Computed values

CdMg₃S₄ (R3m), copper on the cadmium site, biaxial ε_∥ = -1.5% on (111), doping level 1/4 by PBEsol → unit cell dimension a 7.929 Å, lattice constant c 9.883 Å, ⟨d_NN⟩ (dopant site, 4-fold coordination) 2.298 Å, ΔV_atom/V_atom -1.070 %